First-principles data

the gas-phase protolysis In(NH2)2F + NH3 → In(NH2)3 + HF
functional: ωB97X-D3(BJ)
In–F interatomic distance for the bond that reacts in the first reactant: 1.96 Å
Mayer bond order (MBO) of the reactive In–F bond in the first reactant: 0.81
q(In) (Hirshfeld, reactant 1): 0.77 e
internuclear distance of the reacting H–N bond in the second reactant: 1.01 Å
Mayer's bond order for the reacting hydrogen-nitrogen bond in the second-listed reactant: 1.00